{"formula": "a single Co adatom at a B step (with a triangular microfacet) of Co(0001)", "xc": "transition-state theory on r2SCAN+rVV10 with RPBE's prefactor", "remark": "this method missed its lab check on barriers; the prefactor is assumed, and may be tenfold off", "single-path rate of adatom descent at the step via atomic exchange at 25 °C [s⁻¹]": 1.8e+10, "single-path rate of adatom descent at the step via atomic exchange at 100 °C [s⁻¹]": 4.8e+10}
{"formula": "single Ir adatom at a B-type step on Ir(111) with Sn in every other edge site", "xc": "transition-state theory on PBEsol with r2SCAN+rVV10's prefactor", "remark": "the same calculation in r2SCAN+rVV10 missed its lab check on barriers; the adatom is metastable, as it's lower once it enters or rearranges the surface; the added element's arrangement is assumed; the prefactor is assumed, and may be tenfold off", "single-path rate of adatom descent at the step via atomic exchange at 25 °C [s⁻¹]": 1.3e+07, "single-path rate of adatom descent at the step via atomic exchange at 100 °C [s⁻¹]": 1.4e+08, "single-path rate of adatom descent at the step via atomic exchange at 250 °C [s⁻¹]": 2.2e+09, "single-path rate of adatom descent at the step via atomic exchange at 400 °C [s⁻¹]": 1e+10}
{"formula": "stepped Mo(110) with a single Mo adatom and a close-packed step having Ta at every second edge position", "xc": "transition-state theory on r2SCAN+rVV10", "remark": "this method missed its lab check on barriers; the slab's magnetism may be an artefact; the added element's arrangement is assumed; the prefactor is assumed, and may be tenfold off", "single-path rate of adatom descent at the step via atomic exchange at 25 °C [s⁻¹]": 0.086, "single-path rate of adatom descent at the step via atomic exchange at 100 °C [s⁻¹]": 42, "single-path rate of adatom descent at the step via atomic exchange at 250 °C [s⁻¹]": 49000, "single-path rate of adatom descent at the step via atomic exchange at 400 °C [s⁻¹]": 2.5e+06}
{"formula": "single Ru adatom at an A step (with a square microfacet), with Sb in every third site of its edge, of Ru(0001)", "xc": "transition-state theory on r2SCAN+rVV10 with PBEsol's prefactor", "remark": "this method missed its lab check on barriers; the adatom is metastable, as it's lower once it enters or rearranges the surface; functionals disagree on its spin; the slab's magnetism may be an artefact; the added element's arrangement is assumed; the prefactor is assumed, and may be tenfold off", "single-path rate of adatom descent at the step via atomic exchange at 25 °C [s⁻¹]": 1.1e+06, "single-path rate of adatom descent at the step via atomic exchange at 100 °C [s⁻¹]": 2.2e+07, "single-path rate of adatom descent at the step via atomic exchange at 250 °C [s⁻¹]": 6.6e+08, "single-path rate of adatom descent at the step via atomic exchange at 400 °C [s⁻¹]": 4.4e+09}